Computed values

Cd$_2$Cl$_6$Zn, 2D sheet
functional: WC
lowest zone-centre optic mode frequency (negative when imaginary): 42.73 cm-1

Si5C3Ge2 in Imm2
functional: DFT (PBEsol)
density of states within about 0.2 eV of the Fermi energy: 0.164 states/eV per atom

hexagonal Al$_2$AsB$_2$N$_3$ in P-6m2
functional: rev-vdW-DF2
hole effective mass (harmonic mean over directions): 0.160 m0

MgVO3 in Cmcm
functional: DFT (r2SCAN)
E$_{form}$: -2.9 eV/atom

tetragonal O$_6$PbSrTi$_2$ in P4mm
functional: DFT (PBEsol)
E$_{form}$: -2.8 eV/atom

MoZrN2 in P-6m2, on the lattice of HfZrN2
functional: DFT (LDA)
density of states within about 0.2 eV of the Fermi energy: 0.674 states/eV per atom

CaSrHf2O6 in Amm2
functional: SevenNet-l3i5 (machine-learned potential)
E$_{form}$: -3.3 eV/atom

monoclinic GeHf$_2$O$_8$Sn in C2/m
functional: DFT (PBEsol)
E$_{form}$: -2.5 eV/atom

In$_4$S$_2$SeTe, 2D sheet
functional: DFT (r2SCAN)
remark: doubtful
CBM depth below vacuum: 4.3 eV

orthorhombic CoMoRhW in Pmmm, at 7.5 gigapascals
functional: DFT (PBE)
mean atomic volume: 14 Å³/atom

CdTe, -3% (001) biaxial strain
functional: DFT (PBEsol)
calculated density: 5.953 g/cm^3
mean distance to the closest neighbouring atom: 2.794 Å
smallest first-neighbour distance of cadmium: 2.794 Å
d$_{max}$ from Cd to its first coordination shell: 2.794 Å
ε$_{zz}$ (z normal to the (001) plane): 3.980 %
measured: unstrained CdTe (F-43m): density 5.86 g/cm³ (300 K)

monoclinic CoCuNi$_2$ in P2/m, -0.8% uniaxial strain parallel to [010]
functional: DFT (PBEsol)
density of states within about 0.2 eV of the Fermi energy: 1.305 states/eV per atom
average band velocity magnitude at E$_F$: 2.393 10⁵ m/s
spin polarisation near the Fermi level: -71.87 %
maximum atom-resolved spin moment: 1.631 μB
energy difference ΔE with respect to the unstrained lattice: 0.634 meV atom⁻¹
σ (uniaxial, tension positive): -2.398 GPa